First-principles data

According to r2SCAN meta-GGA, the (102) surface of AgCuHgGeTe4 (I-4) has a surface energy γ of 0.30 J/m^2.

According to r2SCAN meta-GGA, BaPbTi2O6 (R3m) has a cell volume per atom of 12.8 Å³ per atom.

At the r2SCAN+rVV10 level, Cs2InGaTe4 (C2/c) (temperature: 300) shows a κ_L along c at room temperature (r2SCAN-BTE) of 0.19 W/(m K).

At the Boltzmann equation in PET-MAD, on a structure that the potential relaxed and DFT didn't level, BaZr2CoNiBiSb2 (P3m1) (temperature: 300) shows a directionally averaged lattice contribution to the thermal conductivity at room temperature (MLFF + BTE) of 3.56 W/(m K), a largest eigenvalue of the κ_l tensor at room temperature (MLIP + BTE) of 4.07 W/(m K), a Boltzmann-transport lattice thermal conductivity κ_l along the poorest-conducting direction at room temperature from a machine-learned force field of 2.53 W/(m K), an anisotropy factor κ_lat(max)/κ_lat(min) at room temperature from the BTE with MLIP force constants of 1.61, a Tr(κ_L)/3 of the isotope-pure crystal at room temperature from the phonon Boltzmann equation with an ML interatomic potential of 3.59 W/(m K) and a mean frequency-normalised phonon linewidth at room temperature from MLIP-based Boltzmann transport of 0.90 %.